Relaxed structures from a DFT study of these cases:
- bis(cyclopentadienyl)ruthenium adsorbed on bare Ir(111)
- the reaction RuCp2 → C10H9Ru* + H* (by C-H scission; RuCp2 = bis(cyclopentadienyl)ruthenium) on bare Ir(111)
- the reaction RuCp2 → Ru(C5H5)* + C5H5* (RuCp2 = bis(cyclopentadienyl)ruthenium) on bare Ir(111)

They can include metastable forms and reference structures, such as a clean host or a free molecule. Learned potentials proposed many of the starting structures, and made any amorphous part.

A slab (C10H10Ir64Ru), relaxed in r2SCAN+rVV10 with the first 32 atoms held:
85
Lattice="10.8437 0 0 -5.4218 9.3909 0 0 0 27.5" pbc="T T F"
Ir 0 1.565 6
Ir 2.711 1.565 6
Ir 5.422 1.565 6
Ir 8.133 1.565 6
Ir -1.356 3.913 6
Ir 1.356 3.913 6
Ir 4.066 3.913 6
Ir 6.777 3.913 6
Ir -2.711 6.261 6
Ir 0 6.261 6
Ir 2.711 6.261 6
Ir 5.422 6.261 6
Ir -4.066 8.608 6
Ir -1.356 8.608 6
Ir 1.356 8.608 6
Ir 4.066 8.608 6
Ir 1.356 0.783 8.214
Ir 4.066 0.783 8.214
Ir 6.777 0.783 8.214
Ir 9.488 0.783 8.214
Ir 0 3.13 8.214
Ir 2.711 3.13 8.214
Ir 5.422 3.13 8.214
Ir 8.133 3.13 8.214
Ir -1.356 5.478 8.214
Ir 1.356 5.478 8.214
Ir 4.066 5.478 8.214
Ir 6.777 5.478 8.214
Ir -2.711 7.826 8.214
Ir 0 7.826 8.214
Ir 2.711 7.826 8.214
Ir 5.422 7.826 8.214
Ir 2.708 0.001 10.39
Ir 5.419 0.001 10.393
Ir 8.131 0.001 10.389
Ir 10.841 0 10.388
Ir 4.064 2.349 10.393
Ir 6.775 2.349 10.393
Ir 9.485 2.35 10.396
Ir 1.354 2.35 10.395
Ir -0.004 4.696 10.397
Ir 2.708 4.696 10.395
Ir 5.419 4.698 10.389
Ir 8.13 4.696 10.395
Ir -1.357 7.044 10.395
Ir 1.352 7.045 10.395
Ir 4.066 7.046 10.388
Ir 6.773 7.046 10.389
Ir 0.001 1.557 12.564
Ir 2.714 1.562 12.57
Ir 5.423 1.565 12.572
Ir 8.13 1.561 12.569
Ir -1.361 3.909 12.578
Ir 1.363 3.91 12.574
Ir 4.071 3.912 12.569
Ir 6.773 3.912 12.569
Ir -2.718 6.265 12.563
Ir 0.003 6.267 12.575
Ir 2.719 6.264 12.564
Ir 5.422 6.26 12.569
Ir -4.065 8.608 12.57
Ir -1.356 8.612 12.569
Ir 1.358 8.612 12.569
Ir 4.067 8.608 12.57
H 8.783 3.447 15.538
C -1.147 4.024 15.529
H -1.884 6.145 15.526
H 0.45 2.446 15.567
C 0.185 3.493 15.575
H 2.179 4.526 15.602
C 1.102 4.594 15.58
C -1.053 5.455 15.553
C 0.336 5.808 15.561
H 0.738 6.81 15.579
Ru -0.148 4.676 17.37
H 8.671 3.551 19.143
H -1.867 6.23 19.147
H 0.279 2.43 19.185
C 0.065 3.487 19.182
C -1.234 4.082 19.162
H 2.103 4.418 19.209
C 1.031 4.54 19.197
C -1.072 5.501 19.162
C 0.329 5.784 19.184
H 0.778 6.765 19.185

A slab (C10H10Ir64Ru), relaxed in r2SCAN+rVV10 with the first 32 atoms held:
85
Lattice="10.8437 0 0 -5.4218 9.3909 0 0 0 27.5" pbc="T T F"
Ir 0 1.565 6
Ir 2.711 1.565 6
Ir 5.422 1.565 6
Ir 8.133 1.565 6
Ir -1.356 3.913 6
Ir 1.356 3.913 6
Ir 4.066 3.913 6
Ir 6.777 3.913 6
Ir -2.711 6.261 6
Ir 0 6.261 6
Ir 2.711 6.261 6
Ir 5.422 6.261 6
Ir -4.066 8.608 6
Ir -1.356 8.608 6
Ir 1.356 8.608 6
Ir 4.066 8.608 6
Ir 1.356 0.783 8.214
Ir 4.066 0.783 8.214
Ir 6.777 0.783 8.214
Ir 9.488 0.783 8.214
Ir 0 3.13 8.214
Ir 2.711 3.13 8.214
Ir 5.422 3.13 8.214
Ir 8.133 3.13 8.214
Ir -1.356 5.478 8.214
Ir 1.356 5.478 8.214
Ir 4.066 5.478 8.214
Ir 6.777 5.478 8.214
Ir -2.711 7.826 8.214
Ir 0 7.826 8.214
Ir 2.711 7.826 8.214
Ir 5.422 7.826 8.214
Ir 10.834 0.002 10.382
Ir 4.062 2.344 10.384
Ir 6.771 2.344 10.387
Ir 1.349 2.355 10.382
Ir 9.479 2.353 10.384
Ir -2.71 4.703 10.387
Ir -0.004 4.717 10.409
Ir 2.707 4.708 10.394
Ir 5.415 4.699 10.383
Ir -4.065 7.049 10.384
Ir 1.35 7.046 10.428
Ir 4.054 7.041 10.394
Ir -1.346 7.055 10.426
Ir -2.701 9.385 10.399
Ir -0.006 9.377 10.426
Ir 2.69 9.384 10.409
Ir 2.698 1.601 12.538
Ir 1.341 3.895 12.548
Ir -4.104 8.602 12.538
Ir 4.075 8.63 12.548
Ir -0.004 1.568 12.564
Ir 5.425 1.596 12.559
Ir 8.132 1.576 12.567
Ir -1.365 3.908 12.567
Ir 4.077 3.908 12.558
Ir 6.777 3.913 12.568
Ir -2.736 6.243 12.559
Ir -0.005 6.26 12.643
Ir 2.719 6.256 12.629
Ir 5.432 6.254 12.558
Ir 1.354 8.613 12.642
Ir -1.381 8.624 12.78
H 2.409 0.184 14.675
C 2.601 6.323 14.694
C -2.059 9.02 14.771
H 3.51 5.799 15.037
H 1.01 4.723 15.059
Ru 0.145 7.741 15.077
H 3.189 8.502 15.063
H 4.815 1.311 15.227
H -2.803 6.925 15.222
C 1.361 5.722 15.287
C 2.5 7.697 15.289
C 4.454 0.325 15.49
C -2.125 7.726 15.488
C 1.058 6.384 16.497
C 1.776 7.627 16.498
C -1.405 7.811 16.689
C -0.686 9.046 16.691
H 0.465 5.985 17.306
H 1.825 8.337 17.309
H 5.368 0.021 17.484
H -1.41 7.077 17.48

A slab (C10H10Ir64Ru), relaxed in r2SCAN+rVV10 with the first 32 atoms held:
85
Lattice="10.8437 0 0 -5.4218 9.3909 0 0 0 27.5" pbc="T T F"
Ir 0 1.565 6
Ir 2.711 1.565 6
Ir 5.422 1.565 6
Ir 8.133 1.565 6
Ir -1.356 3.913 6
Ir 1.356 3.913 6
Ir 4.066 3.913 6
Ir 6.777 3.913 6
Ir -2.711 6.261 6
Ir 0 6.261 6
Ir 2.711 6.261 6
Ir 5.422 6.261 6
Ir -4.066 8.608 6
Ir -1.356 8.608 6
Ir 1.356 8.608 6
Ir 4.066 8.608 6
Ir 1.356 0.783 8.214
Ir 4.066 0.783 8.214
Ir 6.777 0.783 8.214
Ir 9.488 0.783 8.214
Ir 0 3.13 8.214
Ir 2.711 3.13 8.214
Ir 5.422 3.13 8.214
Ir 8.133 3.13 8.214
Ir -1.356 5.478 8.214
Ir 1.356 5.478 8.214
Ir 4.066 5.478 8.214
Ir 6.777 5.478 8.214
Ir -2.711 7.826 8.214
Ir 0 7.826 8.214
Ir 2.711 7.826 8.214
Ir 5.422 7.826 8.214
Ir 0 0.004 10.388
Ir 5.418 0.002 10.385
Ir 8.131 0.006 10.382
Ir -1.359 2.367 10.41
Ir 1.352 2.355 10.388
Ir 4.067 2.352 10.389
Ir 6.773 2.36 10.397
Ir -0.013 4.703 10.413
Ir 2.708 4.697 10.384
Ir 5.426 4.69 10.397
Ir 8.13 4.697 10.431
Ir -4.055 7.036 10.409
Ir -1.357 7.032 10.414
Ir 1.339 7.037 10.401
Ir 4.067 7.045 10.382
Ir -2.709 9.389 10.388
Ir 1.359 3.907 12.55
Ir 5.408 6.285 12.549
Ir -1.359 8.616 12.55
Ir 2.682 1.549 12.6
Ir 5.436 1.533 12.591
Ir 8.146 1.542 12.551
Ir 0.005 1.563 12.57
Ir -1.355 3.925 12.648
Ir 4.048 3.943 12.591
Ir 6.766 3.907 12.64
Ir -2.7 6.256 12.646
Ir 2.735 6.264 12.554
Ir -4.065 8.616 12.57
Ir 1.371 8.63 12.553
Ir 4.066 8.608 12.564
Ir 0.027 6.276 12.652
H 4.053 2.354 13.596
C 6.862 3.965 14.624
C 0.161 6.355 14.741
H 1.103 6.9 14.934
H 8.052 2.124 15.147
H 5.868 5.919 15.144
H 0.754 4.181 15.154
H -1.424 7.957 15.155
Ru -2.173 5.006 15.313
C 0.12 5.018 15.423
C -1.016 6.989 15.424
C 7.625 3.067 15.461
C 6.468 5.075 15.459
C -0.502 5.144 16.681
C -1.219 6.387 16.682
C 7.716 3.634 16.756
C 7.002 4.872 16.755
H -0.448 4.438 17.497
H -1.804 6.786 17.497
H 8.232 3.201 17.601
H 6.887 5.536 17.599

A slab (C10H10Ir64Ru), relaxed in r2SCAN+rVV10 with the first 32 atoms held:
85
Lattice="10.8437 0 0 -5.4218 9.3909 0 0 0 27.5" pbc="T T F"
Ir 0 1.565 6
Ir 2.711 1.565 6
Ir 5.422 1.565 6
Ir 8.133 1.565 6
Ir -1.356 3.913 6
Ir 1.356 3.913 6
Ir 4.066 3.913 6
Ir 6.777 3.913 6
Ir -2.711 6.261 6
Ir 0 6.261 6
Ir 2.711 6.261 6
Ir 5.422 6.261 6
Ir -4.066 8.608 6
Ir -1.356 8.608 6
Ir 1.356 8.608 6
Ir 4.066 8.608 6
Ir 1.356 0.783 8.214
Ir 4.066 0.783 8.214
Ir 6.777 0.783 8.214
Ir 9.488 0.783 8.214
Ir 0 3.13 8.214
Ir 2.711 3.13 8.214
Ir 5.422 3.13 8.214
Ir 8.133 3.13 8.214
Ir -1.356 5.478 8.214
Ir 1.356 5.478 8.214
Ir 4.066 5.478 8.214
Ir 6.777 5.478 8.214
Ir -2.711 7.826 8.214
Ir 0 7.826 8.214
Ir 2.711 7.826 8.214
Ir 5.422 7.826 8.214
Ir 2.709 0.002 10.395
Ir 5.419 0.002 10.393
Ir 8.13 0.001 10.393
Ir 10.841 0.002 10.395
Ir 1.353 2.35 10.397
Ir 4.064 2.348 10.395
Ir 6.775 2.35 10.39
Ir 9.486 2.348 10.395
Ir -0.002 4.697 10.395
Ir 2.708 4.697 10.395
Ir 5.421 4.698 10.388
Ir 8.129 4.698 10.389
Ir -1.358 7.044 10.39
Ir 1.353 7.045 10.393
Ir 4.065 7.044 10.389
Ir 6.775 7.043 10.388
Ir -0.004 1.56 12.576
Ir 2.718 1.561 12.573
Ir 5.427 1.563 12.569
Ir 8.13 1.564 12.57
Ir -1.361 3.916 12.565
Ir 1.357 3.92 12.577
Ir 4.074 3.917 12.564
Ir 6.778 3.912 12.57
Ir -2.71 6.26 12.57
Ir 0 6.264 12.569
Ir 2.713 6.264 12.569
Ir 5.423 6.26 12.57
Ir -4.066 8.599 12.564
Ir -1.351 8.605 12.569
Ir 1.356 8.608 12.572
Ir 4.064 8.605 12.569
H 2.299 0.288 15.573
H -0.353 0.801 15.585
C 1.843 1.267 15.572
C 0.435 1.539 15.564
C 2.536 2.522 15.574
H 3.607 2.656 15.573
C 0.26 2.961 15.584
H -0.685 3.483 15.574
C 1.557 3.569 15.564
H 1.763 4.629 15.586
Ru 1.332 2.367 17.386
H 0.784 0.134 19.182
H 3.288 1.134 19.16
C 1.049 1.18 19.192
C 2.375 1.709 19.184
H -0.941 2.208 19.212
C 0.136 2.279 19.21
C 2.282 3.134 19.191
C 0.898 3.485 19.21
H 3.112 3.824 19.18
H 0.497 4.487 19.211

A slab (C10H10Ir64Ru), relaxed in r2SCAN+rVV10 with the first 32 atoms held:
85
Lattice="10.8437 0 0 -5.4218 9.3909 0 0 0 27.5" pbc="T T F"
Ir 0 1.565 6
Ir 2.711 1.565 6
Ir 5.422 1.565 6
Ir 8.133 1.565 6
Ir -1.356 3.913 6
Ir 1.356 3.913 6
Ir 4.066 3.913 6
Ir 6.777 3.913 6
Ir -2.711 6.261 6
Ir 0 6.261 6
Ir 2.711 6.261 6
Ir 5.422 6.261 6
Ir -4.066 8.608 6
Ir -1.356 8.608 6
Ir 1.356 8.608 6
Ir 4.066 8.608 6
Ir 1.356 0.783 8.214
Ir 4.066 0.783 8.214
Ir 6.777 0.783 8.214
Ir 9.488 0.783 8.214
Ir 0 3.13 8.214
Ir 2.711 3.13 8.214
Ir 5.422 3.13 8.214
Ir 8.133 3.13 8.214
Ir -1.356 5.478 8.214
Ir 1.356 5.478 8.214
Ir 4.066 5.478 8.214
Ir 6.777 5.478 8.214
Ir -2.711 7.826 8.214
Ir 0 7.826 8.214
Ir 2.711 7.826 8.214
Ir 5.422 7.826 8.214
Ir 2.71 0.001 10.396
Ir 5.418 0.001 10.396
Ir 8.132 0.002 10.388
Ir 10.84 0.002 10.389
Ir 1.352 2.349 10.39
Ir 4.064 2.349 10.393
Ir 6.775 2.349 10.389
Ir 9.486 2.347 10.388
Ir -0.002 4.697 10.394
Ir 2.709 4.697 10.393
Ir 5.419 4.697 10.393
Ir 8.13 4.698 10.395
Ir -1.359 7.045 10.397
Ir 1.353 7.044 10.394
Ir 4.064 7.045 10.39
Ir 6.775 7.044 10.395
Ir 0.001 1.565 12.57
Ir 2.71 1.57 12.569
Ir 5.424 1.57 12.569
Ir 8.134 1.565 12.57
Ir -1.354 3.905 12.565
Ir 1.359 3.91 12.569
Ir 4.067 3.913 12.572
Ir 6.775 3.909 12.569
Ir -2.716 6.255 12.578
Ir 0.008 6.256 12.571
Ir 2.715 6.259 12.569
Ir 5.418 6.259 12.569
Ir -4.074 8.613 12.563
Ir -1.353 8.615 12.578
Ir 1.364 8.611 12.564
Ir 4.067 8.608 12.57
C -2.378 6.297 15.539
C -2.524 7.723 15.528
H -3.458 8.265 15.482
C -1.212 8.303 15.527
H -0.984 9.359 15.536
H -0.542 5.008 15.622
H -3.182 5.576 15.556
C -0.976 5.996 15.599
C -0.257 7.234 15.591
H 0.817 7.346 15.61
Ru -1.519 7.151 17.367
H 4.374 0.032 19.133
C -2.605 7.814 19.135
H -3.529 8.368 19.098
H -0.666 5.078 19.235
H 7.552 5.682 19.157
C -1.088 6.071 19.208
C -2.479 6.391 19.169
C -0.353 7.296 19.201
H 0.722 7.392 19.22
C -1.29 8.372 19.156

A slab (C10H10Ir64Ru), relaxed in r2SCAN+rVV10 with the first 32 atoms held:
85
Lattice="10.8437 0 0 -5.4218 9.3909 0 0 0 27.5" pbc="T T F"
Ir 0 1.565 6
Ir 2.711 1.565 6
Ir 5.422 1.565 6
Ir 8.133 1.565 6
Ir -1.356 3.913 6
Ir 1.356 3.913 6
Ir 4.066 3.913 6
Ir 6.777 3.913 6
Ir -2.711 6.261 6
Ir 0 6.261 6
Ir 2.711 6.261 6
Ir 5.422 6.261 6
Ir -4.066 8.608 6
Ir -1.356 8.608 6
Ir 1.356 8.608 6
Ir 4.066 8.608 6
Ir 1.356 0.783 8.214
Ir 4.066 0.783 8.214
Ir 6.777 0.783 8.214
Ir 9.488 0.783 8.214
Ir 0 3.13 8.214
Ir 2.711 3.13 8.214
Ir 5.422 3.13 8.214
Ir 8.133 3.13 8.214
Ir -1.356 5.478 8.214
Ir 1.356 5.478 8.214
Ir 4.066 5.478 8.214
Ir 6.777 5.478 8.214
Ir -2.711 7.826 8.214
Ir 0 7.826 8.214
Ir 2.711 7.826 8.214
Ir 5.422 7.826 8.214
Ir 0.002 0 10.381
Ir 5.418 0.001 10.385
Ir 8.132 0.011 10.38
Ir -1.359 2.363 10.405
Ir 1.352 2.351 10.38
Ir 4.069 2.354 10.383
Ir 6.778 2.361 10.398
Ir -2.707 4.695 10.429
Ir -0.012 4.709 10.424
Ir 2.706 4.702 10.385
Ir 5.432 4.693 10.395
Ir -4.049 7.033 10.408
Ir -1.355 7.03 10.423
Ir 1.337 7.047 10.394
Ir 4.058 7.039 10.397
Ir -2.707 9.382 10.386
Ir 1.382 3.861 12.538
Ir 5.406 6.284 12.537
Ir 1.359 8.655 12.541
Ir 0.007 1.557 12.563
Ir 2.719 1.553 12.565
Ir 5.411 1.567 12.563
Ir 8.142 1.557 12.557
Ir -1.349 3.903 12.642
Ir 4.061 3.906 12.557
Ir 6.772 3.917 12.645
Ir -2.701 6.265 12.648
Ir 2.741 6.284 12.562
Ir -4.063 8.624 12.562
Ir -1.347 8.631 12.567
Ir 4.073 8.621 12.564
Ir 0.041 6.247 12.756
H 2.097 6.518 14.525
C 6.875 4.192 14.698
C 1.005 6.205 14.651
H 6.422 6.435 14.843
H 1.314 3.98 15.032
Ru -1.362 5.339 15.046
H 5.918 3.798 15.081
C 7.093 5.625 15.11
H 0.006 8.151 15.245
H 8.334 2.537 15.289
C 0.822 4.9 15.335
C 8.047 3.574 15.409
C 0.168 7.108 15.473
C -3.049 5.647 16.347
C 8.327 4.335 16.568
C 0.21 5.095 16.584
C -0.227 6.454 16.649
H -3.035 6.473 17.043
H 0.115 4.354 17.362
H -2.026 3.992 17.466
H -0.762 6.908 17.47

A slab (C10H10Ir64Ru), relaxed in r2SCAN+rVV10 with the first 32 atoms held:
85
Lattice="10.8437 0 0 -5.4218 9.3909 0 0 0 27.5" pbc="T T F"
Ir 0 1.565 6
Ir 2.711 1.565 6
Ir 5.422 1.565 6
Ir 8.133 1.565 6
Ir -1.355 3.913 6
Ir 1.355 3.913 6
Ir 4.066 3.913 6
Ir 6.777 3.913 6
Ir -2.711 6.261 6
Ir 0 6.261 6
Ir 2.711 6.261 6
Ir 5.422 6.261 6
Ir -4.066 8.608 6
Ir -1.355 8.608 6
Ir 1.355 8.608 6
Ir 4.066 8.608 6
Ir 1.355 0.783 8.213
Ir 4.066 0.783 8.213
Ir 6.777 0.783 8.213
Ir 9.488 0.783 8.213
Ir 0 3.13 8.213
Ir 2.711 3.13 8.213
Ir 5.422 3.13 8.213
Ir 8.133 3.13 8.213
Ir -1.356 5.478 8.213
Ir 1.355 5.478 8.213
Ir 4.066 5.478 8.213
Ir 6.777 5.478 8.213
Ir -2.711 7.826 8.213
Ir 0 7.826 8.213
Ir 2.711 7.826 8.213
Ir 5.422 7.826 8.213
Ir 0.01 0.006 10.391
Ir 2.708 0.001 10.415
Ir 8.129 0.002 10.386
Ir 4.05 2.334 10.4
Ir 6.762 2.342 10.382
Ir -1.34 2.353 10.39
Ir 1.362 2.35 10.424
Ir -2.698 4.711 10.397
Ir -0.002 4.696 10.392
Ir 2.696 4.693 10.396
Ir 5.419 4.695 10.388
Ir 1.345 7.038 10.391
Ir 4.062 7.043 10.38
Ir -4.058 7.054 10.392
Ir -1.351 7.051 10.422
Ir -0.022 9.387 10.4
Ir -0.035 1.564 12.548
Ir 5.459 1.589 12.542
Ir 8.131 1.565 12.563
Ir -1.441 3.861 12.638
Ir 1.431 3.894 12.612
Ir 4.072 3.936 12.562
Ir 6.774 3.912 12.564
Ir -2.729 6.232 12.551
Ir 0.025 6.348 12.616
Ir 2.736 6.276 12.564
Ir 5.409 6.255 12.563
Ir -4.106 8.588 12.626
Ir 1.378 8.604 12.561
Ir 4.055 8.602 12.563
Ir 2.711 1.583 12.756
Ir -1.342 8.599 12.755
Ru -0.013 4.733 14.486
C 1.995 0.949 14.742
C -2.256 8.295 14.742
C -3.626 8.868 14.664
C 3.394 1.249 14.797
C -1.289 9.348 14.798
H 1.212 1.604 15.098
H -2.086 7.287 15.095
H 3.824 2.148 15.221
H -0.296 9.261 15.223
H -4.399 8.425 15.288
H 2.111 5.998 16.094
H 1.943 3.324 16.197
C 1.207 5.426 16.24
C 1.112 4.005 16.272
C -0.109 5.953 16.349
H -0.364 7 16.349
C -0.262 3.653 16.432
H -0.668 2.653 16.469
C -1.02 4.857 16.47
H -2.095 4.923 16.551

A slab (C10H10Ir64Ru), relaxed in r2SCAN+rVV10 with the first 32 atoms held:
85
Lattice="10.8437 0 0 -5.4218 9.3909 0 0 0 27.5" pbc="T T F"
Ir 0 1.565 6
Ir 2.711 1.565 6
Ir 5.422 1.565 6
Ir 8.133 1.565 6
Ir -1.356 3.913 6
Ir 1.356 3.913 6
Ir 4.066 3.913 6
Ir 6.777 3.913 6
Ir -2.711 6.261 6
Ir 0 6.261 6
Ir 2.711 6.261 6
Ir 5.422 6.261 6
Ir -4.066 8.608 6
Ir -1.356 8.608 6
Ir 1.356 8.608 6
Ir 4.066 8.608 6
Ir 1.356 0.783 8.214
Ir 4.066 0.783 8.214
Ir 6.777 0.783 8.214
Ir 9.488 0.783 8.214
Ir 0 3.13 8.214
Ir 2.711 3.13 8.214
Ir 5.422 3.13 8.214
Ir 8.133 3.13 8.214
Ir -1.356 5.478 8.214
Ir 1.356 5.478 8.214
Ir 4.066 5.478 8.214
Ir 6.777 5.478 8.214
Ir -2.711 7.826 8.214
Ir 0 7.826 8.214
Ir 2.711 7.826 8.214
Ir 5.422 7.826 8.214
Ir 2.709 0.001 10.417
Ir 5.405 0.002 10.393
Ir 8.133 -0.001 10.384
Ir -1.339 2.335 10.375
Ir 1.362 2.348 10.424
Ir 4.045 2.341 10.406
Ir 6.76 2.344 10.379
Ir -2.697 4.707 10.402
Ir -0.001 4.694 10.394
Ir 2.693 4.691 10.4
Ir 5.419 4.698 10.391
Ir -1.352 7.042 10.418
Ir 1.356 7.042 10.376
Ir 4.067 7.045 10.382
Ir -4.057 7.058 10.42
Ir -5.404 9.388 10.397
Ir -0.038 1.566 12.538
Ir 5.45 1.589 12.546
Ir 8.123 1.561 12.558
Ir -1.458 3.831 12.612
Ir 1.355 3.941 12.615
Ir 4.054 3.94 12.566
Ir 6.751 3.907 12.565
Ir -2.701 6.215 12.578
Ir 2.724 6.273 12.563
Ir 5.399 6.25 12.568
Ir 0.026 6.369 12.613
Ir -1.339 8.619 12.629
Ir 1.367 8.606 12.559
Ir 4.044 8.599 12.56
Ir 2.713 1.603 12.754
Ir -4.092 8.583 12.762
Ru -0.402 4.89 14.52
C 3.402 0.977 14.749
C -1.828 8.894 14.667
C 2.005 1.277 14.785
C -3.205 8.322 14.753
C -4.164 9.383 14.794
H 4.174 1.634 15.131
H -3.394 7.326 15.135
H 1.586 2.186 15.187
H -5.155 9.297 15.222
H -1.043 8.453 15.277
H 1.925 4.189 16.172
H -0.253 2.568 16.314
C 0.897 4.502 16.275
H 1.085 6.726 16.305
C -0.251 3.646 16.354
C -1.405 4.472 16.431
C -0.963 5.838 16.432
C 0.456 5.852 16.367
H 8.415 4.134 16.469
H -1.603 6.703 16.489

A slab (C10H10Ir64Ru), relaxed in r2SCAN+rVV10 with the first 32 atoms held:
85
Lattice="10.8437 0 0 -5.4218 9.3909 0 0 0 27.5" pbc="T T F"
Ir 0 1.565 6
Ir 2.711 1.565 6
Ir 5.422 1.565 6
Ir 8.133 1.565 6
Ir -1.356 3.913 6
Ir 1.356 3.913 6
Ir 4.066 3.913 6
Ir 6.777 3.913 6
Ir -2.711 6.261 6
Ir 0 6.261 6
Ir 2.711 6.261 6
Ir 5.422 6.261 6
Ir -4.066 8.608 6
Ir -1.356 8.608 6
Ir 1.356 8.608 6
Ir 4.066 8.608 6
Ir 1.356 0.783 8.214
Ir 4.066 0.783 8.214
Ir 6.777 0.783 8.214
Ir 9.488 0.783 8.214
Ir 0 3.13 8.214
Ir 2.711 3.13 8.214
Ir 5.422 3.13 8.214
Ir 8.133 3.13 8.214
Ir -1.356 5.478 8.214
Ir 1.356 5.478 8.214
Ir 4.066 5.478 8.214
Ir 6.777 5.478 8.214
Ir -2.711 7.826 8.214
Ir 0 7.826 8.214
Ir 2.711 7.826 8.214
Ir 5.422 7.826 8.214
Ir -1.348 2.344 10.394
Ir 1.348 2.344 10.397
Ir 4.061 2.343 10.384
Ir 6.783 2.345 10.39
Ir -2.698 4.699 10.392
Ir -0.002 4.708 10.402
Ir 2.7 4.699 10.397
Ir 5.424 4.693 10.38
Ir -4.06 7.048 10.394
Ir -1.353 7.043 10.417
Ir 1.337 7.047 10.423
Ir 4.058 7.037 10.417
Ir -2.709 9.386 10.389
Ir -0.01 9.383 10.386
Ir 2.705 9.376 10.412
Ir 5.412 9.385 10.409
Ir -1.361 3.876 12.541
Ir -4.058 8.607 12.546
Ir 2.725 1.571 12.558
Ir 5.429 1.581 12.559
Ir 8.127 1.577 12.566
Ir 1.382 3.884 12.562
Ir 4.078 3.912 12.562
Ir 6.775 3.906 12.568
Ir 2.717 6.223 12.598
Ir 5.455 6.241 12.554
Ir 4.063 8.601 12.602
Ir -1.35 8.663 12.626
Ir 1.345 8.661 12.598
Ir 0.012 1.569 12.661
Ir -2.728 6.235 12.672
Ir 0.065 6.218 12.816
H 0.041 1.618 14.249
C -1.603 6.645 14.263
H 4.796 8.824 14.632
C -1.375 8.061 14.652
Ru 1.841 7.486 14.825
C -0.617 5.82 14.909
H -0.708 4.749 15.048
H -2.226 8.582 15.097
H 4.677 6.186 15.2
C 3.994 8.319 15.183
C -0.169 8.036 15.539
C 4.024 6.948 15.603
C 0.152 6.66 15.828
H 8.155 0.65 15.872
C 2.973 8.99 15.935
H -0.062 8.831 16.267
C 3.084 6.777 16.631
H 0.449 6.275 16.797
C 2.437 8.035 16.846
H 2.879 5.853 17.15
H 1.672 8.23 17.581

A slab (C10H10Ir64Ru), relaxed in r2SCAN+rVV10 with the first 32 atoms held:
85
Lattice="10.8437 0 0 -5.4218 9.3909 0 0 0 27.5" pbc="T T F"
Ir 0 1.565 6
Ir 2.711 1.565 6
Ir 5.422 1.565 6
Ir 8.133 1.565 6
Ir -1.356 3.913 6
Ir 1.356 3.913 6
Ir 4.066 3.913 6
Ir 6.777 3.913 6
Ir -2.711 6.261 6
Ir 0 6.261 6
Ir 2.711 6.261 6
Ir 5.422 6.261 6
Ir -4.066 8.608 6
Ir -1.356 8.608 6
Ir 1.356 8.608 6
Ir 4.066 8.608 6
Ir 1.356 0.783 8.214
Ir 4.066 0.783 8.214
Ir 6.777 0.783 8.214
Ir 9.488 0.783 8.214
Ir 0 3.13 8.214
Ir 2.711 3.13 8.214
Ir 5.422 3.13 8.214
Ir 8.133 3.13 8.214
Ir -1.356 5.478 8.214
Ir 1.356 5.478 8.214
Ir 4.066 5.478 8.214
Ir 6.777 5.478 8.214
Ir -2.711 7.826 8.214
Ir 0 7.826 8.214
Ir 2.711 7.826 8.214
Ir 5.422 7.826 8.214
Ir 8.129 0.009 10.396
Ir -1.354 2.367 10.405
Ir 1.353 2.367 10.41
Ir 4.059 2.351 10.387
Ir 6.776 2.358 10.402
Ir -2.701 4.693 10.398
Ir 0.017 4.71 10.416
Ir 2.702 4.707 10.407
Ir 5.415 4.697 10.397
Ir -1.365 7.036 10.408
Ir 1.346 7.034 10.404
Ir 4.047 7.035 10.394
Ir 6.774 7.034 10.394
Ir -2.718 9.386 10.384
Ir -0.003 9.388 10.391
Ir 5.417 9.388 10.393
Ir -0.008 1.517 12.555
Ir 2.719 1.535 12.562
Ir 5.415 1.562 12.571
Ir 8.132 1.55 12.581
Ir -1.36 3.899 12.59
Ir 4.095 3.89 12.55
Ir 6.783 3.922 12.597
Ir -2.729 6.28 12.629
Ir -0.009 6.301 12.607
Ir 5.392 6.266 12.557
Ir -4.068 8.592 12.569
Ir -1.366 8.622 12.565
Ir 1.356 8.643 12.563
Ir 4.057 8.596 12.568
Ir 1.353 3.832 12.732
Ir 2.685 6.273 12.683
C 2.015 4.415 14.732
Ru -2.464 4.498 14.738
C 1.87 5.886 14.652
C 0.367 6.115 14.665
C 0.737 3.788 14.835
H 2.943 3.94 15.036
H 5.408 4.318 15.124
H 0.625 2.772 15.194
C -0.293 4.832 15.158
H 0.04 7.026 15.164
H 2.487 6.497 15.316
H 6.585 6.678 15.616
C 6.324 4.464 15.676
C 6.943 5.714 15.945
H 6.982 2.371 16.106
C 7.161 3.431 16.198
H -0.335 4.869 16.256
C -2.709 5.47 16.685
C 8.266 4.051 16.855
H -2.027 6.227 17.04
H -1.782 3.536 17.369
